{"formula": "Al6P2AsSb3", "sg": "#156", "case": "neutral Al vacancy (V_{Al}) (next to 3 P and 1 Sb), 48 atoms/cell", "xc": "vdW-DF3-opt2", "calculated ε(lowest unoccupied) − ε(highest occupied) [eV]": 0.000}